{"formula": "tungsten carbide", "sg": "P-6m2", "case": "suspended (0001)-oriented film, 0.71 nm in thickness,, 5 atomic layers, W-terminated on both sides, ordered N adlayer of 6.8 atoms/nm² on the top surface, T = 300 K, transport along [1-100]", "xc": "PBEsol + non-self-consistent spin-orbit coupling on rescaled r²SCAN geometries", "remark": "not checked against measurements", "ballistic conductance per unit width G/W [G₀/nm]": 5.89, "ballistic conductance per unit cross-sectional area [×10¹⁵ S/m²]": 0.645, "ballistic conductance per unit area normalised by its bulk value": 2.17, "CRTA conductivity divided by the bulk value at identical τ": 1.92, "ballistic conductance relative to the clean film along the same crystal direction": 0.959}
{"formula": "alpha-quartz germanium oxide", "sg": "P3121", "case": "Y–F complex (Y_Ge–F_O), most stable configuration of each charge state", "xc": "DFT-HSE06", "remark": "not checked against measurements", "thermodynamic transition level ε(0/-2) relative to the valence band maximum at a hydrostatic volumetric strain of -1.5% [eV]": 5.124, "thermodynamic transition level ε(0/-2) relative to the valence band maximum at a hydrostatic volumetric strain of +1.5% [eV]": 5.108, "(0/-2) charge transition level above the VBM at -2% biaxial strain in the (001) plane [eV]": 5.134, "(0/-2) charge transition level above the VBM at +2% biaxial strain in the (001) plane [eV]": 5.081, "(0/-2) charge transition level above the VBM at -1% strain under uniaxial stress along [100], most favorable defect orientation [eV]": 5.124, "(0/-2) charge transition level above the VBM at +1% strain under uniaxial stress along [100], most favorable defect orientation [eV]": 5.104}
{"formula": "amorphous In-Ga-Zn-O (In:Ga:Zn = 4:1:1)", "case": "In atom (bonded to 5 O; to 4 O without the defect; 3.97 Å from the defect) at an O vacancy with one H 2.5 Å away (charge -1; as H on metal; the missing O was bonded to 4 In; the metals nearest to the vacant site are In at 1.9 Å, In at 2.0 Å, In at 2.0 Å, In at 2.4 Å and In at 3.7 Å)", "xc": "DFT-r2SCAN", "remark": "such values missed their lab check, which had only other elements; a learned potential made the glass; the structure isn't a minimum in HSE06; it may ionize in a larger cell; metals trap two of the electrons, and in HSE06 such forms are almost never as stable as charge +1; includes a lasting rearrangement of the glass", "C_Q(¹¹⁵In) [MHz]": 233, "quadrupole asymmetry parameter η": 0.88}
{"formula": "gaseous In(allyl)Me2", "case": "name: (allyl)dimethylindium", "xc": "B2GP-PLYP-D3(BJ)//ωB97X-D3(BJ)", "remark": "not checked against measurements", "adiabatic electron affinity (EA_a) [eV]": 0.45, "vertical photodetachment energy of the anion [eV]": 1.12}